First-principles data

Calculations on MeOH adsorbed on bare amorphous HfO2 (coverage 0.84 per nm², reacted: split into CH3O (on Hf) and H (on O), 1 O-H bond opened) with r2SCAN+rVV10 (remark: not checked against measurements; one small patch, and a learned potential made the glass; other products may be lower) yield an adsorption energy with surface reaction, referenced to the gas-phase molecule (exothermic negative) of -2.34 eV.